When CuNiYSi2 (I-4m2, tetragonal) is calculated with r²SCAN, the volume is 15.2 A^3/atom.

When In3ZrHf3 (0001) (P63/m, hexagonal) (12.5 Å film) is calculated with HISS, the vacuum work function is 4.25 eV.